Bi14O20(SeO4) in P1
functional: r²SCAN
electrons per atom (filled shells, O 2p): 5.0
band centre from the valence band top (filled shells, O 2p): -2.37 eV

Ca₄P₆O₁₉ in #2
functional: HSE06
calculated least direct gap: 7.46 eV
calculated band gap with spin-orbit coupling: 7.44 eV